Calculated properties

compound, symmetry, system, functional, remark, energy relative to the P213 structure [meV/atom]
α-quartz O2Si, -, -, GGA-PBE, -, 5.46
RuSi, Fm-3m, -, LDA, doubtful: it includes the strain energy of another functional's geometry, 697.8
B2 CoSi, -, -, SevenNet-0 (machine-learned potential), -, 186.2
FeSi, P63/mmc, B4-type starting model, MACE-MPA-0 (machine-learned potential), -, 729.4
OsSi, P63/mmc, started as wurtzite, LDA, -, 917.4
CoGe, P63/mmc, -, PW91, doubtful: it includes the strain energy of another functional's geometry, 15.52
MnP-type NiSi, Pnma, -, LDA, doubtful: it includes the strain energy of another functional's geometry, -106.5
B2 RuAl, Pm-3m, -, PET-OMat-S (machine-learned potential), -, -171.1
MnSi, Pm-3m, -, r²SCAN, doubtful: it includes the strain energy of another functional's geometry, 201.4
AlNi, R-3m, -, EAM (force field), -, 104.2